[HSE06 on r2SCAN geometries] Si (Fd-3m), interstitial O at the Frank partial of vacancy type, Burgers vector 1/3⟨111⟩, line along ⟨110⟩, fault plane (111), core structure: 5/7 ring, with every atom fourfold, one defect per 15.4 Å of line (remark: the same calculation in r2SCAN missed its lab check): binding energy to the dislocation (positive if they attract, Fermi level 0.17 eV above the valence band) = 1.43 eV, binding energy to the dislocation (positive if they attract, Fermi level 0.92 eV above the valence band) = 1.43 eV
[r2SCAN meta-GGA] carborundum (F-43m, cubic), carbon vacancy in the core of the 30° C-core Shockley partial, Burgers vector 1/6⟨112⟩, line along ⟨110⟩, glide plane (111), core structure: glide set, with its core atoms paired along the line, one defect per 12.3 Å of line (remark: this method missed its lab check in Si): binding energy to the dislocation (positive if they attract, Fermi level 0.49 eV above the valence band) = 2.34 eV, binding energy to the dislocation (positive if they attract, Fermi level 1.72 eV above the valence band) = 3.78 eV